Simulation summary

| Compound | Space group | Case | Theory | Remark | Mass-weighted atomic displacement between the relaxed -1 and -2 charge states [amu^½ Å] | Largest atomic displacement between the -1 and -2 charge states [Å] |
|---|---|---|---|---|---|---|
| β-Si3N4 | P63/m | Pb on Si's site, net spin 1 μB at charge -1 and 0 μB at charge -2 | r2SCAN | one charge is never the lowest (negative U); it has rearranged away from the named sites | 26.75 | 1.79 |